r2SCAN predicts that GeTe in No. 160 (polar rhombohedral structure, in compression along [10-10], other stresses relaxed) has a Ge-Te bond length (most elongated or least shortened bond) under a compressive strain of 0% of 3.297 Å, a Ge-Te bond length (most elongated or least shortened bond) under a compressive strain of 0.8% of 3.297 Å, a Ge-Te bond length (most elongated or least shortened bond) under a compressive strain of 2% of 3.313 Å, a Ge-Te bond length (most elongated or least shortened bond) under a compressive strain of 4% of 3.334 Å, a Ge-Te bond length (most elongated or least shortened bond) under a compressive strain of 6% of 3.363 Å and a Ge-Te bond length (most elongated or least shortened bond) under a compressive strain of 8% of 3.423 Å.